Computed values

In experiments on BaO (rocksalt, Fm-3m), the electronic permittivity is 3.83. Calculations on barium oxide (BaO) (space group P-43m) with r²SCAN yield a high-frequency dielectric constant ε∞ (r2SCAN) of 3.58.
With r²SCAN, we obtain for gamma-Ge3N4 (space group Fd-3m) a high-frequency dielectric constant ε∞ (r2SCAN) of 6.31.
Calculations on Ag2TeS3 (space group Cc) with r²SCAN yield a high-frequency dielectric constant ε∞ (r2SCAN) of 8.96.
Calculations on Cu8TbK5F32 (space group P422) with r²SCAN yield a high-frequency dielectric constant ε∞ (r2SCAN) of 2.34.